DFT results

the Al4 Sc1 Y5(110) surface in #123 (7.5 Å thick film) was studied in r²SCAN+SOC, where its density of electronic states g(E) within roughly 0.2 eV on either side of the Fermi level equals 1.186 states/eV per atom. Ca4 Po1 Te3 in #221 was studied in PBEsol, where its formation energy per atom equals -1.58 eV atom⁻¹. Within HSE06, Al4CN2O in I-42m is found to have a theoretical maximum gap around the Fermi energy of 3.019 eV and a theoretical highest occupied to lowest unoccupied eigenvalue gap of 3.019 eV. Within r²SCAN, the (001) surface of RhPt8Pd2 in C2/m (17.8 Å film) is found to have an average nearest-neighbour interatomic distance of 2.710 Å, a vertical distance between the film's topmost and bottommost nuclei of 16.92 Å and a smallest interatomic separation of 2.603 Å. Within r²SCAN+SOC, the Pt1 Ru1 W2(100) surface in #139 (5.8 Å thick film) is found to have a work function φ of 4.70 eV. A sheet of S4 V1 W1 in #51 (number of layers: 1) was studied in rev-vdW-DF2, where its work function φ equals 6.06 eV. A (0001) film of Ag3 Cu1 (thickness ≈ 9 Å, Zn substituted for the outermost Ag) was studied in r²SCAN (remark: doubtful), where its work function φ equals 4.53 eV. Within r²SCAN, the (10-10) surface of Nb2PdAl3 in P63/mmc (13.5 Å film) is found to have a density of electronic states g(E) within roughly 0.2 eV on either side of the Fermi level of 0.540 states/eV per atom. Within r²SCAN+SOC, Ge substituting for As (next to 4 Ga) in Ga5Al3N6As2 in P3m1 (1 in 6) is found to have a density of electronic states g(E) within roughly 0.4 eV on either side of the Fermi level of 0.091 states/eV per atom. Within r²SCAN, a neutral Mo-on-Ti antisite defect (site 3 of 4) in C2 Mo1 Si1 Ti2 in #156 (supercell size: 48 atoms, reference: pure elements) is found to have an E_f of 1.71 eV. Within r²SCAN, Bi1 N2 S1 Ti4 in #187 is found to have a formation energy per atom of -1.38 eV atom⁻¹. Cu4 Ga2 Sc1 Zr1 in #187 was studied in r²SCAN, where its unit-cell parameter a equals 4.178 Å and its lattice constant c equals 8.003 Å. the Au1 Pd3 Sn1(001) surface in #15 (9.2 Å thick film) was studied in OFR2, where its density of electronic states g(E) within roughly 0.2 eV on either side of the Fermi level equals 0.483 states/eV per atom. Within r²SCAN+SOC, CaLaPd5As2 in P4/mmm is found to have a density of electronic states g(E) within roughly 0.4 eV on either side of the Fermi level of 0.303 states/eV per atom. A (110) film of Ag7 Pt3 (~9 Å thick ({111} of the parent cubic lattice), outermost Ag replaced by Au) was studied in BEEF-vdW, where its work function φ equals 5.45 eV. Mg1 Se5 Sn4 in #12 was studied in r²SCAN+rVV10, where its density of electronic states g(E) within roughly 0.4 eV on either side of the Fermi level equals 0.052 states/eV per atom.